Relaxed structures from a DFT study of these cases:
- an As vacancy with added 2 H near the interface of Al2O3 on cation-terminated In0.5Ga0.5As(001)
- an As vacancy near the interface of Al2O3 on cation-terminated In0.5Ga0.5As(001)

They can include metastable forms and reference structures, such as a clean host or a free molecule. Learned potentials proposed many of the starting structures, and made any amorphous part.

A periodic cell (Al58As47Ga28H4In28O98, charge -1), relaxed in r2SCAN:
263
Lattice="11.849 0 0 0 11.7451 0 0.4268 0.5867 31.418" pbc="T T T"
In 6.538 5.635 0.024
In 0.479 0.123 0.062
Ga 9.11 3.145 0.106
O 7.874 10.591 0.139
Ga 2.674 3.334 0.257
In 11.451 6.599 0.277
In 6.142 0.072 0.463
Ga 2.917 9.183 0.851
Ga 8.985 9.278 0.852
As 4.387 4.77 1.521
As 7.651 1.831 1.656
As 10.257 4.727 1.669
As 7.531 7.484 1.748
As 1.678 1.69 1.831
As 1.552 7.492 1.832
As 10.55 10.799 1.878
As 4.419 10.651 2.005
In 0.047 3.238 3.137
In 5.924 3.291 3.082
Ga 9.022 0.386 3.224
Ga 3.106 6.113 3.197
Ga 8.881 6.098 3.25
In 5.997 8.986 3.289
In 0.081 9.139 3.318
Ga 3.003 0.371 3.401
As 1.68 4.677 4.632
As 7.628 10.573 4.62
As 4.454 1.83 4.717
As 10.297 1.864 4.719
As 7.512 4.659 4.694
As 4.327 7.623 4.738
As 10.29 7.603 4.673
As 1.676 10.576 4.796
In 6.028 0.278 6.138
In 0.084 6.165 6.129
Ga 8.949 9.11 6.132
In 11.877 0.339 6.175
Ga 3.028 3.26 6.153
Ga 8.907 3.257 6.192
In 5.966 6.164 6.181
Ga 3.013 9.113 6.24
As 1.651 1.813 7.612
As 4.361 4.709 7.645
As 10.306 4.722 7.612
As 7.568 7.671 7.607
As 4.398 10.602 7.634
As 10.283 10.583 7.615
As 7.566 1.77 7.651
As 1.625 7.645 7.657
Ga 3.009 0.344 9.073
Ga 8.938 0.303 9.109
In 5.953 3.239 9.125
In 11.885 3.251 9.113
Ga 2.997 6.172 9.106
Ga 8.943 6.2 9.067
In 5.97 9.12 9.111
In 11.862 9.128 9.12
As 7.568 4.75 10.532
As 4.359 7.638 10.549
As 1.591 10.68 10.521
As 4.351 1.773 10.589
As 10.298 1.773 10.577
As 1.627 4.727 10.576
As 10.293 7.618 10.576
As 7.562 10.591 10.565
Ga 2.945 9.164 11.897
Ga 2.966 3.246 12.047
Ga 8.935 3.291 12.004
Ga 8.902 9.087 12.011
In 6.003 0.344 12.059
In 11.892 0.362 12.133
In 5.978 6.192 12.052
In 11.904 6.177 12.1
As 1.605 7.812 13.436
As 4.318 10.565 13.362
As 7.587 1.867 13.493
As 4.365 4.694 13.474
As 10.293 4.683 13.537
As 7.57 7.645 13.531
As 10.246 10.543 13.462
As 1.581 1.906 13.624
Ga 3.012 6.294 14.755
Ga 2.987 12.01 14.836
Ga 8.906 0.289 14.896
In 5.903 9.165 14.887
In 5.932 3.253 15.025
Ga 9 6.192 15.038
In 11.676 9.01 15.045
In 11.707 3.233 15.231
H 1.925 5.583 15.643
As 4.471 1.509 16.338
As 4.491 7.501 16.334
As 1.599 10.54 16.256
As 7.367 10.774 16.301
As 10.339 1.415 16.548
H 0.468 4.308 16.485
As 7.696 4.53 16.493
As 10.368 7.438 16.681
Ga 8.738 9.102 17.408
Ga 2.886 8.871 17.516
Ga 3.144 2.962 17.723
In 6.461 6.415 17.753
Ga 8.902 2.748 17.999
In 2.045 5.389 17.952
In 0.54 0.355 18.061
O 1.615 7.514 18.136
In 6.078 0.382 18.298
O 7.366 8.156 18.359
O 1.69 2.037 18.613
O 7.846 1.467 18.95
O 4.522 3.223 19.022
H 9.638 3.654 19.019
O 3.149 9.863 18.979
O 8.792 10.125 19.083
O 3.56 5.923 19.527
O 4.367 0.65 19.629
Al 0.927 8.135 19.616
O 0.923 4.586 19.728
Al 7.294 9.278 19.736
O 5.878 10.302 19.736
Al 4.792 4.731 19.834
O 6.211 5.789 19.799
O 11.377 9.165 19.779
O 11.72 11.635 19.98
Al 1.247 2.894 20.085
Al 10.215 10.584 20.085
Al 4.135 10.702 20.109
Al 4.45 2.157 20.622
O 11.874 6.989 20.669
Al 8.066 1.43 20.758
O 11.549 2.456 20.812
O 2.278 8.211 20.828
O 6.336 2.141 20.966
Al 3.223 6.776 20.994
O 9.642 0.485 21.096
O 2.703 2.879 21.11
Al 0.562 5.453 21.19
O 7.277 8.192 21.189
O 4.866 3.991 21.44
Al 6.312 6.686 21.355
Al 10.963 8.363 21.432
O 8.627 3.065 21.515
O 9.599 9.605 21.477
Al 11.496 0.777 21.591
O 3.248 10.552 21.754
Al 10.365 3.24 21.921
Al 6.796 3.647 21.948
O 2.237 5.614 21.959
O 4.66 6.92 21.973
O 7.428 11.89 21.958
O 4.37 1.115 22.22
O 11.027 4.882 22.166
Al 2.185 9.197 22.324
O 1.309 0.886 22.381
Al 3.16 4.042 22.445
O 7.023 5.414 22.372
O 9.884 7.39 22.503
Al 8.491 8.572 22.532
O 0.376 9.079 22.506
Al 6.058 1.047 22.635
Al 9.054 11.457 22.797
Al 2.917 12.009 22.84
O 10.925 11.448 23.04
O 11.081 2.339 23.267
O 6.588 2.673 23.402
Al 10.352 5.984 23.433
O 1.672 3.729 23.602
O 2.899 8.07 23.552
O 4.215 4.742 23.714
O 8.588 9.959 23.716
Al 1.104 2.036 23.775
Al 3.844 6.543 23.798
Al 11.893 10.249 23.819
O 7.613 7.685 23.858
O 8.911 1.145 23.956
Al 7.371 5.97 24.043
O 1.879 10.352 24.021
O 9.034 5.162 24.239
O 2.847 1.265 24.36
O 11.798 6.339 24.411
O 6.243 12.179 24.406
Al 7.41 1.743 24.621
Al 1.233 5.088 24.715
O 5.294 6.797 24.756
Al 10.379 1.669 24.891
Al 2.454 8.966 25.02
Al 8.207 8.932 25.126
O 12.152 1.43 25.23
Al 5.107 4.666 25.247
O 2.666 5.943 25.242
O 11.079 9.559 25.223
O 6.871 4.797 25.262
O 6.393 9.537 25.421
O 9.508 7.573 25.567
Al 8.602 4.129 25.716
Al 11.443 7.763 25.675
O 10.293 3.346 25.789
Al 3.74 1.465 25.879
Al 5.433 8.148 25.898
Al 6.124 11.216 25.882
O 4.678 3.032 25.972
O 7.886 2.513 26.082
O 1.295 8.311 26.155
O 3.763 8.766 26.167
O 9.801 0.494 26.288
O 1.083 4.3 26.306
O 4.62 11.814 26.561
O 8.635 9.703 26.712
Al 10.335 10.5 26.691
Al 0.789 1.047 26.844
O 4.576 5.362 26.91
Al 2.663 5.113 27.011
O 11.191 6.575 27.041
O 2.441 1.499 27.127
Al 11.47 3.664 27.092
Al 9.425 6.652 27.062
O 6.622 7.467 27.084
O 12.144 11.171 27.062
O 6.991 12.051 27.229
O 8.786 5.035 27.259
Al 8.509 1.269 27.377
Al 2.635 8.114 27.551
Al 4.897 3.668 27.737
O 11.598 2.07 27.875
O 1.961 6.469 27.964
Al 7.67 8.833 28.043
Al 5.641 6.332 28.123
O 3.142 3.822 28.211
O 10.858 9.453 28.216
Al 12.155 6.217 28.443
O 4.206 7.583 28.365
Al 5.446 12.123 28.363
O 4.95 2.106 28.489
O 8.864 2.665 28.547
O 6.318 4.612 28.467
O 8.904 7.457 28.477
O 6.099 9.706 28.452
Al 0.395 10.423 28.623
Al 8.062 4.218 28.721
O 11.791 4.505 28.683
O 1.994 9.53 28.666
Al 3.115 1.968 28.763
O 9.261 12.051 28.841
Al 10.579 1.428 29.228
O 3.741 11.911 29.153
Al 5.214 8.565 29.424
Al 10.027 8.477 29.467
O 8.471 9.499 29.53
O 6.191 7.105 29.748
O 11.475 7.19 29.678
O 11.776 11.783 29.717
Al 3.048 10.477 29.751
Al 8.09 11.156 29.794
O 6.536 12.03 29.84
O 1.751 2.147 29.921
Al 0.664 3.549 30.025
O 8.35 4.755 30.435
O 10.918 2.691 30.574
O 4.193 9.377 30.579
H 4.139 3.269 30.705
O 1.505 4.675 31.068
O 10.475 8.806 31.192
O 2.145 10.78 31.229

A periodic cell (Al58As47Ga28H4In28O98, net moment 1 μB), relaxed in r2SCAN:
263
Lattice="11.849 0 0 0 11.7451 0 0.4268 0.5867 31.418" pbc="T T T"
In 6.532 5.642 0.025
In 0.484 0.123 0.068
Ga 9.104 3.147 0.104
O 7.882 10.598 0.147
Ga 2.68 3.33 0.259
In 11.446 6.604 0.278
In 6.141 0.069 0.475
Ga 2.915 9.174 0.849
Ga 8.986 9.279 0.861
As 4.396 4.755 1.524
As 7.659 1.823 1.66
As 10.263 4.719 1.666
As 1.693 1.679 1.832
As 1.557 7.478 1.83
As 7.54 7.475 1.751
As 10.562 10.789 1.884
As 4.424 10.632 2.007
In 0.052 3.223 3.13
In 5.931 3.274 3.086
Ga 9.03 0.372 3.225
Ga 3.109 6.093 3.195
Ga 8.888 6.08 3.25
In 6.001 8.967 3.29
In 0.087 9.121 3.321
Ga 3.011 0.35 3.402
As 1.691 4.647 4.631
As 7.642 10.546 4.618
As 4.468 1.8 4.72
As 10.312 1.842 4.718
As 7.526 4.635 4.699
As 4.338 7.595 4.738
As 10.3 7.578 4.676
As 1.688 10.55 4.8
In 6.042 0.24 6.136
In 0.095 6.131 6.124
Ga 8.955 9.077 6.132
In 11.888 0.312 6.173
Ga 3.037 3.224 6.15
Ga 8.923 3.228 6.19
In 5.975 6.135 6.18
Ga 3.025 9.079 6.237
As 7.588 1.728 7.647
As 1.667 1.772 7.621
As 4.376 4.668 7.641
As 10.322 4.688 7.617
As 7.578 7.633 7.617
As 10.299 10.546 7.612
As 4.42 10.556 7.637
As 1.647 7.597 7.656
Ga 3.031 0.29 9.069
Ga 8.956 0.259 9.101
In 5.974 3.196 9.108
In 11.907 3.219 9.111
Ga 3.014 6.119 9.104
Ga 8.951 6.155 9.068
In 5.969 9.062 9.124
In 11.879 9.081 9.1
As 7.576 4.697 10.54
As 1.639 10.585 10.514
As 4.373 1.737 10.581
As 10.321 1.731 10.574
As 1.651 4.684 10.593
As 4.38 7.553 10.576
As 10.32 7.569 10.568
As 7.574 10.544 10.56
Ga 2.934 9.03 11.934
In 6.014 0.302 12.038
Ga 3.018 3.212 12.049
Ga 8.945 3.237 11.993
Ga 8.92 9.031 11.98
In 11.96 0.309 12.062
In 5.969 6.091 12.094
In 11.925 6.142 12.105
As 4.343 10.48 13.324
As 10.291 10.52 13.384
As 7.585 1.829 13.499
As 10.321 4.62 13.527
As 7.616 7.562 13.516
As 1.644 1.832 13.586
As 4.334 4.644 13.581
As 1.637 7.663 13.557
In 5.92 9.066 14.823
Ga 3.014 11.913 14.78
Ga 8.982 12.014 14.805
Ga 9.032 6.115 15.022
In 11.674 8.985 14.955
In 5.969 3.244 15.059
Ga 2.866 6.044 15.085
In 11.794 3.175 15.157
As 7.566 10.585 16.143
As 1.533 10.598 16.228
As 4.658 1.27 16.284
As 4.484 7.533 16.357
As 10.304 1.462 16.497
H 0.636 4.132 16.459
As 7.686 4.567 16.541
As 10.425 7.394 16.654
Ga 2.991 9.094 17.424
H 0.731 7.691 17.476
Ga 8.828 9.035 17.476
In 2.073 5.204 17.814
In 6.434 6.479 17.776
In 0.376 0.393 18.032
Ga 8.927 2.82 17.988
O 1.494 7.764 18.097
In 6.46 11.939 18.077
Ga 3.473 1.897 18.185
O 7.394 8.191 18.418
O 1.667 1.992 18.636
O 7.904 1.495 18.939
O 4.433 3.251 19.033
H 9.714 3.668 19.016
O 3.19 9.937 18.97
O 8.767 10.202 19.078
O 3.496 5.952 19.492
O 4.115 0.802 19.627
O 0.93 4.58 19.693
Al 0.909 8.259 19.696
O 5.902 10.483 19.69
Al 4.731 4.763 19.812
O 6.159 5.818 19.796
O 11.315 9.209 19.788
Al 7.282 9.347 19.766
O 11.702 11.656 19.989
Al 1.249 2.904 20.1
Al 10.178 10.643 20.118
Al 4.121 10.823 20.1
Al 4.461 2.244 20.733
O 11.874 7.036 20.654
Al 8.057 1.455 20.759
O 11.54 2.476 20.803
O 2.297 8.265 20.806
O 6.329 2.164 20.953
Al 3.196 6.792 20.977
O 9.629 0.513 21.102
Al 0.542 5.474 21.139
O 2.685 2.905 21.155
O 7.206 8.254 21.205
O 4.849 4.02 21.431
Al 6.276 6.712 21.355
Al 10.917 8.389 21.44
O 8.618 3.091 21.502
O 9.544 9.626 21.473
Al 11.486 0.81 21.609
O 3.252 10.589 21.738
Al 10.358 3.266 21.914
Al 6.803 3.672 21.945
O 2.199 5.643 21.936
O 7.421 11.9 21.949
O 4.626 6.934 21.964
O 11.012 4.914 22.132
O 4.391 1.102 22.218
Al 2.19 9.236 22.33
O 1.303 0.907 22.383
O 7.01 5.442 22.36
Al 3.108 4.093 22.471
O 9.85 7.408 22.49
Al 8.451 8.598 22.545
O 0.367 9.108 22.476
Al 6.071 1.047 22.662
Al 9.04 11.478 22.815
Al 2.908 12.03 22.849
O 10.911 11.458 23.029
O 11.073 2.35 23.251
O 6.587 2.686 23.392
Al 10.341 6.005 23.421
O 2.886 8.096 23.544
O 1.642 3.765 23.612
O 4.197 4.771 23.712
O 8.572 9.981 23.726
Al 1.099 2.062 23.78
Al 3.828 6.573 23.813
Al 11.884 10.267 23.811
O 7.598 7.704 23.862
O 8.903 1.175 23.952
Al 7.364 5.988 24.039
O 1.878 10.374 23.997
O 9.025 5.176 24.222
O 2.849 1.3 24.351
O 11.78 6.367 24.402
O 6.253 12.194 24.412
Al 7.405 1.771 24.633
Al 1.209 5.122 24.731
O 5.284 6.821 24.755
Al 10.371 1.693 24.898
Al 2.445 8.988 25.021
Al 8.195 8.948 25.139
O 12.145 1.444 25.223
Al 5.098 4.687 25.247
O 6.863 4.812 25.249
O 2.65 5.975 25.238
O 11.071 9.578 25.211
O 6.386 9.553 25.421
O 9.497 7.591 25.567
Al 8.6 4.152 25.715
Al 11.431 7.785 25.678
O 10.295 3.371 25.781
Al 3.738 1.485 25.883
Al 5.426 8.167 25.909
Al 6.123 11.23 25.892
O 4.677 3.05 25.964
O 7.886 2.539 26.086
O 1.284 8.334 26.148
O 3.754 8.789 26.16
O 9.792 0.515 26.283
O 1.076 4.323 26.313
O 4.615 11.83 26.552
O 8.631 9.724 26.715
Al 10.328 10.521 26.694
Al 0.783 1.062 26.842
O 4.568 5.379 26.903
Al 2.658 5.129 27.018
O 11.186 6.589 27.038
O 2.436 1.514 27.123
Al 11.462 3.682 27.101
Al 9.419 6.671 27.066
O 6.626 7.48 27.078
O 12.138 11.186 27.054
O 6.988 12.074 27.23
O 8.78 5.055 27.256
Al 8.507 1.29 27.387
Al 2.632 8.132 27.55
Al 4.895 3.682 27.735
O 11.589 2.082 27.868
O 1.956 6.489 27.961
Al 7.669 8.85 28.049
Al 5.642 6.346 28.12
O 3.141 3.836 28.207
O 10.857 9.464 28.209
O 4.21 7.6 28.348
Al 12.15 6.232 28.443
O 6.094 9.719 28.441
Al 5.448 12.136 28.372
O 4.947 2.118 28.48
O 8.851 2.684 28.544
O 6.313 4.628 28.459
O 8.9 7.475 28.481
Al 0.396 10.431 28.616
Al 8.055 4.234 28.723
O 11.789 4.519 28.689
O 1.996 9.545 28.657
Al 3.112 1.98 28.765
O 9.267 12.068 28.841
Al 10.596 1.429 29.235
O 3.741 11.923 29.152
Al 5.213 8.578 29.419
Al 10.027 8.492 29.469
O 8.472 9.518 29.528
O 6.188 7.117 29.744
O 11.474 7.207 29.676
O 11.784 11.788 29.713
Al 3.048 10.488 29.752
Al 8.099 11.174 29.804
O 6.541 12.04 29.845
O 1.744 2.154 29.915
Al 0.663 3.559 30.033
O 8.345 4.765 30.436
O 10.918 2.696 30.572
O 4.191 9.383 30.572
H 4.136 3.264 30.697
O 1.512 4.677 31.076
O 10.474 8.813 31.193
O 2.144 10.779 31.23

A periodic cell (Al58As47Ga28H4In28O98, net moment 1 μB), relaxed in r2SCAN:
263
Lattice="11.849 0 0 0 11.7451 0 0.4268 0.5867 31.418" pbc="T T T"
In 6.542 5.629 0.015
In 0.484 0.12 0.052
Ga 9.114 3.139 0.101
O 7.88 10.589 0.138
Ga 2.674 3.328 0.249
In 11.459 6.593 0.272
In 6.146 0.068 0.46
Ga 2.922 9.177 0.847
Ga 8.99 9.275 0.846
As 4.392 4.764 1.52
As 7.658 1.825 1.657
As 10.263 4.723 1.667
As 7.538 7.478 1.744
As 1.685 1.682 1.83
As 1.559 7.485 1.831
As 10.556 10.796 1.877
As 4.425 10.645 2.004
In 0.053 3.233 3.128
In 5.931 3.285 3.074
Ga 9.029 0.381 3.22
Ga 3.114 6.107 3.191
Ga 8.888 6.092 3.244
In 6.004 8.978 3.28
In 0.089 9.134 3.31
Ga 3.011 0.365 3.397
As 1.688 4.67 4.63
As 7.633 10.566 4.619
As 4.461 1.827 4.715
As 10.303 1.861 4.717
As 7.519 4.652 4.693
As 4.334 7.62 4.737
As 10.295 7.601 4.669
As 1.683 10.569 4.795
In 6.036 0.273 6.132
Ga 3.035 3.254 6.149
In 0.092 6.161 6.118
Ga 8.957 9.105 6.127
In 11.885 0.336 6.165
Ga 8.915 3.253 6.189
In 5.973 6.158 6.173
Ga 3.022 9.107 6.237
As 1.657 1.807 7.611
As 4.367 4.708 7.643
As 10.312 4.725 7.609
As 7.573 7.665 7.604
As 4.402 10.604 7.634
As 10.289 10.584 7.611
As 7.571 1.766 7.651
As 1.63 7.641 7.656
Ga 3.016 0.341 9.076
Ga 8.947 0.3 9.107
In 5.961 3.237 9.123
In 11.897 3.252 9.102
Ga 3.003 6.167 9.104
Ga 8.949 6.198 9.065
In 5.979 9.116 9.102
In 11.869 9.128 9.113
As 7.572 4.751 10.534
As 4.362 7.641 10.542
As 1.59 10.682 10.525
As 4.349 1.784 10.591
As 10.304 1.783 10.571
As 1.628 4.727 10.578
As 10.297 7.624 10.571
As 7.562 10.594 10.562
Ga 2.949 9.159 11.897
Ga 8.946 3.293 12.006
In 5.983 6.196 12.049
Ga 8.907 9.088 12.011
In 6.009 0.351 12.055
In 11.899 0.373 12.133
Ga 2.968 3.251 12.058
In 11.906 6.183 12.098
As 1.606 7.813 13.436
As 4.319 10.574 13.351
As 7.589 1.876 13.488
As 4.361 4.71 13.477
As 10.296 4.696 13.54
As 7.567 7.657 13.529
As 10.24 10.563 13.453
As 1.576 1.925 13.639
Ga 3.023 6.307 14.775
Ga 2.991 12.01 14.837
Ga 8.911 0.31 14.906
In 5.898 9.176 14.889
In 5.945 3.271 15.024
Ga 8.985 6.187 15.042
In 11.691 9.039 15.03
In 11.702 3.248 15.259
H 1.931 5.617 15.676
As 4.484 1.514 16.32
As 4.498 7.517 16.342
As 1.604 10.549 16.259
As 7.347 10.804 16.292
H 0.436 4.358 16.511
As 7.696 4.545 16.505
As 10.347 1.418 16.564
As 10.336 7.497 16.645
Ga 8.717 9.142 17.433
Ga 2.88 8.871 17.525
Ga 3.154 2.942 17.734
In 6.465 6.431 17.77
Ga 8.91 2.749 18.018
In 2.031 5.385 17.957
In 0.554 0.339 18.088
O 1.602 7.518 18.129
In 6.08 0.391 18.335
O 7.362 8.177 18.371
O 1.692 2.035 18.614
O 7.85 1.471 18.956
O 4.524 3.226 19.02
H 9.636 3.675 19.022
O 3.139 9.881 18.972
O 8.78 10.153 19.09
O 3.549 5.92 19.516
O 4.355 0.66 19.622
Al 0.915 8.139 19.614
O 0.916 4.585 19.716
O 5.872 10.318 19.736
Al 4.787 4.734 19.836
O 6.202 5.798 19.799
O 11.366 9.172 19.771
Al 7.29 9.293 19.761
O 11.721 11.641 19.996
Al 1.242 2.893 20.088
Al 10.211 10.596 20.1
Al 4.122 10.711 20.114
Al 4.446 2.162 20.633
O 11.861 6.988 20.655
Al 8.064 1.431 20.771
O 11.541 2.462 20.805
O 2.271 8.211 20.817
O 6.332 2.139 20.964
Al 3.212 6.773 20.99
O 9.639 0.486 21.101
O 2.7 2.881 21.107
Al 0.55 5.453 21.184
O 7.265 8.197 21.197
O 4.861 3.988 21.438
Al 6.304 6.689 21.363
Al 10.953 8.361 21.428
O 8.621 3.067 21.516
O 9.586 9.599 21.471
Al 11.489 0.792 21.615
O 3.241 10.549 21.749
Al 10.36 3.244 21.922
O 2.225 5.61 21.946
Al 6.791 3.645 21.954
O 4.649 6.915 21.966
O 7.422 11.886 21.959
O 4.365 1.105 22.217
O 11.021 4.883 22.165
Al 2.178 9.193 22.321
O 1.31 0.888 22.382
Al 3.149 4.044 22.448
O 7.015 5.413 22.373
O 9.879 7.387 22.5
Al 8.487 8.569 22.539
O 0.369 9.076 22.498
Al 6.051 1.039 22.644
Al 9.047 11.456 22.808
Al 2.911 11.999 22.847
O 10.918 11.442 23.043
O 11.079 2.32 23.252
O 6.579 2.667 23.403
Al 10.346 5.986 23.437
O 2.893 8.066 23.545
O 1.666 3.729 23.601
O 4.211 4.74 23.712
O 8.588 9.957 23.719
Al 1.11 2.034 23.781
Al 3.841 6.542 23.806
Al 11.888 10.243 23.817
O 7.612 7.683 23.861
O 8.904 1.149 23.957
Al 7.362 5.969 24.048
O 1.878 10.349 24.011
O 9.027 5.159 24.235
O 2.847 1.261 24.362
O 11.795 6.339 24.41
O 6.239 12.175 24.409
Al 7.402 1.743 24.627
Al 1.229 5.089 24.717
O 5.299 6.797 24.749
Al 10.376 1.665 24.891
Al 2.454 8.963 25.016
Al 8.206 8.928 25.131
O 12.15 1.431 25.23
Al 5.105 4.651 25.245
O 2.664 5.944 25.24
O 11.078 9.554 25.222
O 6.867 4.789 25.261
O 6.395 9.534 25.421
O 9.507 7.568 25.566
Al 8.601 4.125 25.714
Al 11.443 7.761 25.676
O 10.294 3.343 25.781
Al 3.739 1.457 25.883
Al 5.434 8.144 25.897
Al 6.122 11.21 25.886
O 4.678 3.022 25.972
O 7.885 2.511 26.087
O 1.295 8.31 26.152
O 3.764 8.763 26.16
O 9.799 0.491 26.285
O 1.084 4.298 26.305
O 4.619 11.807 26.564
O 8.637 9.698 26.716
Al 10.334 10.497 26.692
Al 0.786 1.044 26.844
O 4.576 5.355 26.905
Al 2.664 5.109 27.012
O 11.191 6.571 27.039
O 2.44 1.493 27.129
Al 11.468 3.662 27.089
Al 9.426 6.647 27.062
O 6.625 7.462 27.082
O 12.142 11.169 27.059
O 6.99 12.048 27.229
O 8.788 5.029 27.258
Al 8.509 1.263 27.377
Al 2.636 8.111 27.547
Al 4.899 3.662 27.737
O 11.597 2.068 27.874
O 1.963 6.466 27.962
Al 7.673 8.826 28.046
Al 5.643 6.326 28.118
O 3.143 3.818 28.211
O 10.861 9.448 28.216
Al 12.157 6.213 28.44
O 4.21 7.58 28.357
Al 5.446 12.119 28.364
O 4.951 2.102 28.491
O 6.32 4.607 28.464
O 8.906 7.451 28.479
O 6.105 9.701 28.454
O 8.871 2.658 28.55
Al 0.395 10.419 28.62
Al 8.064 4.211 28.718
O 11.791 4.502 28.682
O 1.995 9.527 28.663
Al 3.116 1.963 28.762
O 9.262 12.042 28.836
Al 10.574 1.427 29.224
O 3.742 11.908 29.156
Al 5.215 8.56 29.421
Al 10.031 8.471 29.467
O 8.474 9.491 29.535
O 6.19 7.099 29.746
O 11.478 7.185 29.678
Al 3.049 10.471 29.749
O 11.776 11.781 29.714
Al 8.091 11.148 29.791
O 6.539 12.025 29.841
O 1.755 2.146 29.926
Al 0.664 3.546 30.022
O 8.351 4.748 30.435
O 10.92 2.687 30.575
O 4.194 9.371 30.577
H 4.149 3.272 30.705
O 1.503 4.67 31.072
O 10.483 8.8 31.193
O 2.147 10.774 31.23
